Calculated properties

HSE predicts that TiNbMoAl (110) [P4mm, no. 99] (6.9 Å film) has a density of states within about 0.2 eV of the Fermi level of 0.558 states/eV per atom.
HSE predicts that Pd4BiAs3 (010) [Imm2, no. 44] (12.0 Å film) (remark: doubtful: it includes the strain energy of another functional's geometry) has a surface energy of 0.95 J/m².
MACE-MPA-0 (machine-learned potential) gives Co2ZnGe (110) [P4/mmm, no. 123] (8.0 Å film) a surface energy of 1.28 J/m².
PET-OMat-S (machine-learned potential) gives L12 Fe3Ga a bulk modulus of 127 GPa.
r²SCAN gives the point defect Ta_Mo⁰ (next to 8 Mo) in Ta3Mo5 [Im-3m, no. 229] (32-atom cell) a mean outward shift of the defect site's first shell of neighbours of 0.025 Å and a largest shift of a host atom of 0.025 Å.
r²SCAN-L gives a neutral W vacancy (site 3 of 3) in V3W3N4 [P4mm] (40-atom cell, from the pure elements) (remark: doubtful: it includes the strain energy of another functional's geometry) a formation energy of -0.77 eV.
r²SCAN+rVV10 gives AgBO2 (001) [C2/c, no. 15] (9.5 Å film) a theoretical smallest direct gap of 2.274 eV.
r²SCAN predicts that the point defect v_Sc⁰ in LuScB2O6 [R-3, no. 148] (40-atom cell) has a mean outward shift of the defect site's first shell of neighbours of 0.161 Å and a largest shift of a host atom of 0.176 Å.
r²SCAN+D3(BJ)-ATM gives Br substituting for O (next to 1 V) in ZrV2O7 [Pa-3] (1 in 28) a net spin moment of the cell of 1 μB and a largest spin moment on one atom of 0.668 μB.
r²SCAN gives the point defect La_i⁰ in La3Pt2Zn4 [C2/m, no. 12] (27-atom cell, from the pure elements) a formation energy of 1.73 eV.
r²SCAN gives Pb3SnTe2Se2 [C2/m, no. 12] a theoretical band gap of 0.52 eV.
LAK gives LiAlSe2 [I-42d, no. 122] (remark: doubtful: it includes the strain energy of another functional's geometry) a formation energy of -1.24 eV per atom.
AM05 gives a neutral P vacancy (next to 2 Ga and 2 In) in InGa3P2As2 [Pmm2] (32-atom cell, from the pure elements) (remark: doubtful: it includes the strain energy of another functional's geometry) a formation energy of 2.72 eV.
TM predicts that Ir4Ni [I4/m, no. 87] has a density of states within about 0.4 eV of the Fermi level of 1.191 states/eV per atom.
DFT-LDA predicts that Pd5Sn (010) [Cmmm, no. 65] (11.4 Å film) has a density of states within about 0.2 eV of the Fermi level of 0.964 states/eV per atom.
BLYP gives MgCN2 (11-20) [R-3m, no. 166] (9.8 Å film) a theoretical smallest direct gap of 3.636 eV.
r²SCAN predicts that K2HOBr (100) [P2_1/m, no. 11] (12.6 Å film) has a surface energy of 0.22 J/m².
HSE gives AlNbO4 (001) [P2/c, no. 13] (9.7 Å film) a mean distance to the nearest neighbour of 1.849 Å, a distance between the film's outermost nuclei of 8.933 Å and a shortest distance between two atoms of 1.802 Å.
SevenNet-l3i5 (machine-learned potential) predicts that ScRu4Sn6 (001) [I-42m, no. 121] (4.9 Å film) has a surface energy of 1.03 J/m².
HSE gives the point defect Ti_Ta (10-fold site) in Ta2Si [Pnma, no. 62] (1 in 16) a substitution energy of -0.36 eV.
rVV10 gives a sheet of PtSn2Nb2S10 [Cm, no. 8] (1 layer) a formation energy of -0.63 eV per atom.
GGA-PBEsol predicts that the point defect v_S⁰ (site 2 of 7) in a sheet of Hf4S7Se (36-atom cell) has a work function of 4.94 eV.
WC gives Cr2FeAl (110) [F-43m, no. 216] (4.0 Å film) (remark: doubtful) a net magnetic moment of 0.56 μB per atom.
r²SCAN gives Mo5Pt4 (110) [I4/mmm, no. 139] (5.9 Å film) a density of states within about 0.2 eV of the Fermi level of 0.845 states/eV per atom.